First-principles data

| compound | space group | system | method | ΔE relative to the P-3m1 ordered structure (18% unlike pairs) [meV atom⁻¹] |
|---|---|---|---|---|
| trigonal Mo2CrRuN4 | P3m1, no. 156 | P3m1 chemical order, 9% hetero-pairs | RPA@r²SCAN | 85.99 |